Computed values

[r²SCAN] CdCa₂Se₂F₂ (P-4m2) (remark: doubtful): mh* (harmonic average over directions) = 1.068 m0